Computed values

## Hf2ZrTiN4 (C2/m)
DFT-PBEsol results
energy of formation: -1.9 eV/atom

## Sc2ZrGa2 (P4/mbm)
r2SCAN+SOC results
remark: doubtful: it includes the strain energy of another functional's geometry
energy of formation: -0.6 eV/atom

## Cu5CoPt2Ni6 (Cm)
DFT-PBEsol results
energy of formation: 0.0 eV/atom

## MgRh3In2 (P4/mmm)
PET-MAD-S 1.6 (machine-learned potential) results
energy of formation: -0.5 eV/atom

## Hf4Ni4Al2SbAs (I-4)
PET-OMat-S (machine-learned potential) results
energy of formation: -0.7 eV/atom

## K3NbSe2Te2 (Fmm2)
r2SCAN+D3(BJ) results
energy of formation: -1.1 eV/atom

## PdPt3Cu2Al2 (Fmm2)
PET-OMAD-S (machine-learned potential) results
energy of formation: -0.7 eV/atom

## SrRuO3 (P63/mmc)
rMS-RPBEl results
remark: doubtful: it includes the strain energy of another functional's geometry
energy of formation: -1.6 eV/atom

## Nb5Mo4Ru (P4/mmm)
GAM results
remark: doubtful: it includes the strain energy of another functional's geometry
energy of formation: -0.2 eV/atom

## SnNi2S3 (P-3m1)
DFT-HSE06 results
remark: doubtful
energy of formation: -0.5 eV/atom

## Cs2In2As2O (C2/m)
MACE-MPA-0 (machine-learned potential) results
energy of formation: -0.8 eV/atom

## Hf4ZrC2N3 (I4mm)
DFT-HSE06 results
remark: doubtful: it includes the strain energy of another functional's geometry
energy of formation: -1.5 eV/atom

## Mg2B (C2/m)
PET-OMAD-S (machine-learned potential) results
energy of formation: -0.1 eV/atom

## Sc2NiPtSe7 (Imma)
mBEEF results
remark: doubtful: it includes the strain energy of another functional's geometry
energy of formation: -0.9 eV/atom

## CaAg2Ga2 (P4/nmm)
GAM results
remark: doubtful: it includes the strain energy of another functional's geometry
energy of formation: 0.0 eV/atom

## NbCr2Se6 (C2/m)
DFT-r2SCAN results
remark: doubtful: it includes the strain energy of another functional's geometry
energy of formation: -0.8 eV/atom